DFT results

orthorhombic Cs2TiI3Cl3 (space group Fmm2) / TASK / calculated band gap E$_g$: 1.36 eV
Ca$_2$Ag$_8$BiSb (space group P$\bar{4}$m2, #115), under +2.25% shear between [100] and [001] / PBEsol / calculated band gap E$_g$: 0.00 eV
Ba$_3$RuSb$_2$O$_6$ (space group P$\bar{3}$m1, #164) / SCAN / D(E) averaged from about 0.4 eV below to about 0.4 eV above E$_F$: 0.289 states/eV per atom
SnInScTe$_4$, 2D slab / HSE06 (remark: doubtful: it includes the strain energy of another functional's geometry) / ΔH$_f$: -0.68 eV/atom
LiCoN (space group Pmn2$_1$, #31) / r2SCAN-L / D(E) averaged from about 0.2 eV below to about 0.2 eV above E$_F$: 0.487 states/eV per atom
Pd$_5$CuIn$_4$ (space group P4/mmm, #123) / PET-OMat-S (machine-learned potential) (remark: without LO-TO splitting) / ω$_{max}$(Γ): 175 cm⁻¹
Ti$_2$Co$_4$Al$_3$ (space group P$\bar{3}$m1, #164) / HSE06 / calculated band gap E$_g$: 0.00 eV
Hg$_3$BeS$_2$Se$_2$ (space group Cmm2, #35) / PBEsol / average volume per atom: 23.7 Å³ per atom
InSiTe3, sheet, +1.5% biaxial strain in its plane / HSEsol / calculated minimum direct energy gap: 1.452 eV / directionally averaged hole effective mass (harmonic mean): 0.354 mₑ
C$_{12}$H$_{12}$CrO$_6$ (space group R3, #146) / EV93 / calculated band gap E$_g$: 3.28 eV
TaPd2Au (space group R-3m) / PBEsol / elastic Debye temperature θ$_D$: 253.2 K
AlB2-type tantalum diboride (space group P6/mmm, #191), under +2.4% shear between [0001] and [11$\bar{2}$0] / r2SCAN-L / calculated band gap E$_g$: 0.00 eV [measured: unstrained TaB2 (P6/mmm): band gap 0 eV (metallic, no gap)]
SrZnC2O6 (space group R-3) / DD-r2SCANH / calculated band gap E$_g$: 8.36 eV
C$_6$H$_3$I$_3$ (space group P2$_1$2$_1$2$_1$, #19), at 3 GPa / r2SCAN / m$_e$*: 1.26 mₑ
ZnN$_2$ (space group C2/m, #12) / r2SCAN / ΔH$_f$: 0.27 eV/atom
Sc$_2$Rh$_4$ZnAl (space group P4/mmm, #123) / PBEsol / C33: 279.0 GPa / C44: 84.39 GPa / isotropic Poisson ratio (VRH): 0.300 / longitudinal wave velocity of the polycrystalline aggregate: 5.798 km/s / transverse wave speed c$_T$ in a polycrystalline solid: 3.096 km/s / elastic Debye temperature θ$_D$: 421.9 K